DFT results

compound	system	functional	computed band gap [eV]
Ta7Cr6	(10-11) surface slab, slab thickness of about 8 Å	WC	0.0